Simulation summary

Ag3NbS4 (P-43m), Zn substituting for Ag, 1 in 12 by PET-OMat-S (machine-learned potential) → energy of substitution -0.4 eV
Mn4OsSi (P2/m) by r²SCAN → density 9.132 g/cm^3, ⟨dNN⟩ 2.626 Å, Si–neighbour distance averaged over the 12 closest atoms 2.647 Å